Simulation summary

| Compound | Method | Remark | Result |
|---|---|---|---|
| rhombohedral RbHoSe2(0001)/monoclinic Sc2Si2O7(010) | r2SCAN+rVV10 with HSE06 band edges | 4f levels left out | VBM of RbHoSe2 relative to Sc2Si2O7 3.68 eV; CBM of RbHoSe2 relative to Sc2Si2O7 -0.14 eV |
| tetragonal Ca4P2O(110) on top of trigonal SrZn2As2(10-11) | r2SCAN+rVV10 | - | work of separation per unit area 1.04 J m-2; smallest cross-interface atomic separation 2.33 Å; interfacial dipole -1.72 eV |
| Ni(111) bonded to ScPO4(100) | r2SCAN+rVV10 with HSE06 band edges | - | Schottky barrier height for electrons 2.29 eV |
| TiAl(101) bonded to corundum-type Al2O3(0001) | r2SCAN+rVV10 | this method failed a lab check: a work of adhesion's change between two substrates | interface separation energy 1.52 J m-2; adhesion energy W_ad (capped at twice the metal's surface energy) 1.52 J m-2; Young–Dupré contact angle 105 ° |